Crystal; Symmetry; Case; expt.; Method; Remark; Result
CdZnSe2; P3m1; -; -; PBEsol; -; lowest optical phonon at the zone centre (negative if imaginary) 38.91 cm⁻¹
Pb2TiBiSe6; R-3; -; -; r²SCAN-L; doubtful: the average over energy may be far from the value at the Fermi level itself, and can even change the other way; density of states within about 0.2 eV of the Fermi level 0.560 states/eV per atom
CIr₂Ni₄Sn₂; P4/mmm; -; -; LDA; -; density of states within about 0.2 eV of the Fermi level 0.640 states/eV per atom
Co₇Mo₃NbW₂; R3m; -1.2% isotropic strain within the (0001) plane; -; PBEsol; -; "density of states within about 0.4 eV of the Fermi level 1.173 states/eV per atom; spin polarisation near the Fermi level -3.56 %; largest spin moment on one atom 0.693 μB; energy relative to the unstrained cell 7.232 meV/atom; mean in-plane stress, positive in tension -7.455 GPa"
Cd₄MgS₂Se₃; R3m; -; -; PET-OMat-S (machine-learned potential); -; formation energy -0.76 eV per atom
Au₂Ge₇La₄Ni₆Si; I4̄2m; +2% biaxial strain parallel to (001), zero out-of-plane strain; -; r²SCAN+rVV10; -; "density of states within about 0.4 eV of the Fermi level 0.547 states/eV per atom; energy relative to the unstrained cell 10.82 meV/atom; mean in-plane stress, positive in tension 4.778 GPa"
Hg₆PbTe₇; R3m; -; -; r²SCAN; -; volume 37.2 Å³ per atom
La₂MnNi₃Si₄; P4̄m2; -; -; PET-OMat-S (machine-learned potential); -; volume 16.5 Å³ per atom
Cd₂N; Pbcn; -; -; r²SCAN; -; volume 16.9 Å³ per atom
YScTl2S4; P2/m; -; -; HSE06; -; elastic Debye temperature 259.6 K
Pb₄Se₅Zn; R3̄m; -; -; HSE06; -; formation energy -0.57 eV per atom
AlAg3; Pm-3m; -; AlAg3 (Mn type (cP20), P4332): density = 8.7 g/cm³; r²SCAN; -; "density 8.740 g/cm³; mean distance to the nearest neighbour 2.866 Å; lattice constant a 4.054 Å; mean distance from the Al site to its 12 nearest neighbours 2.866 Å"
chalcopyrite AgAlSe₂; I4̄2d; ε_[001] = -1%, uniaxial; unstrained AgAlSe2 (chalcopyrite, I-42d): band gap = 2.55 eV; LDA; -; computed smallest direct gap 1.007 eV
double perovskite Ba₂O₆SbY; Fm3̄m; sheared by +6.75% between the [110] and [001] axes; -; r²SCAN; -; "energy relative to the unstrained cell 16.38 meV/atom; shear stress 5.175 GPa"
Ge₂Nb₂SiTi₃Zr; Amm2; +2.4% isotropic strain within the (010) plane; -; r²SCAN; -; "lattice constant a 3.747 Å; lattice constant b 11.79 Å; lattice constant c 7.044 Å; density 6.341 g/cm³; mean distance to the nearest neighbour 2.632 Å; shortest distance from Ge to its first shell of neighbours 2.597 Å"
NdPt₂Si₂; I4/mmm; -; -; MACE-MPA-0 (machine-learned potential); -; formation energy -1.04 eV per atom
GeNi₈SiY₂; Immm; -1% isotropic strain within the (001) plane; -; r²SCAN; -; "lattice constant a 4.968 Å; lattice constant b 7.810 Å; lattice constant c 8.265 Å; density 7.746 g/cm³; mean distance to the nearest neighbour 2.436 Å; shortest distance from Ni to its first shell of neighbours 2.355 Å"
BiCa₂O₆Os; R3̄; -3% isotropic strain within the (0001) plane; -; HSE12; doubtful: the result may have an error that comes from the set-up or the analysis; "onset of strong absorption (10 per μm) 3.124 eV; reflectance at 589 nm 17.50 %; refractive index at 589 nm 2.439; extinction coefficient at 589 nm 0.000; refractive index at 193 nm 1.984; extinction coefficient at 193 nm 0.988"
Al₅Ga₃N₇P; P3m1; -; -; LAK; doubtful: it includes the strain energy of another functional's geometry; formation energy -1.03 eV per atom
CCrHf₄N₄; I4mm; -; -; r²SCAN; -; "density of states within about 0.2 eV of the Fermi level 0.240 states/eV per atom; spin polarisation near the Fermi level 10.59 %; largest spin moment on one atom 3.155 μB"
AsBaCdF; P4/nmm; ε_[001] = -0.75%, uniaxial; -; PBEsol; -; lowest optical phonon at the zone centre (negative if imaginary) 59.46 cm⁻¹
AlMnNi₂; P4/mmm; -; -; r²SCAN; -; volume 12.0 Å³ per atom
GeSe₂Ta; P6₃/mmc; -; -; HSE06; -; formation energy -0.51 eV per atom
In₄SSe; R3̄m; pressurized to 4 GPa; -; HSE06; -; volume 24.2 Å³ per atom